Calculated properties

An O atom (bonded to 2 Ga and 2 Zn; 3.34 Å from the defect) at an O vacancy holding one H (charge -1; as H on metal; the missing O was bonded to 3 Ga; nearest metals Ga at 1.4 Å, In at 2.1 Å, Zn at 2.4 Å, Ga at 3.3 Å and Ga at 3.4 Å) in amorphous In-Ga-Zn oxide (In:Ga:Zn = 1:3:2) was studied in r2SCAN meta-GGA (remark: such values missed their lab check; a learned potential made the glass; metals trap two of the electrons, and in HSE06 such forms are almost never as stable as charge +1), where its ¹⁷O NMR quadrupolar coupling parameter C_Q equals 3.34 MHz and its electric field gradient asymmetry parameter equals 0.74. Within r2SCAN meta-GGA, an O atom (bonded to 2 In and 1 Ga; 2.93 Å from the defect) at an O vacancy holding one H (charge -1; as H on metal; the missing O was bonded to 2 In and 1 Zn; nearest metals Zn at 1.7 Å, In at 1.7 Å, In at 2.3 Å, Zn at 3.2 Å and In at 3.3 Å) in amorphous InGaZnO$_4$ with a low mass density of 5.53 g cm⁻³ (remark: such values missed their lab check; a learned potential made the glass; metals trap two of the electrons, and in HSE06 such forms are almost never as stable as charge +1) is found to have a ¹⁷O NMR quadrupolar coupling parameter C_Q of 4.19 MHz and an electric field gradient asymmetry parameter of 0.23.